Computed values

Zr4AlGe (I422), no spin; DFT (r2SCAN); density 6.28 g/cm³; atomisation energy per atom 5.64 eV atom⁻¹; density of states at the Fermi level 0.747 per eV per atom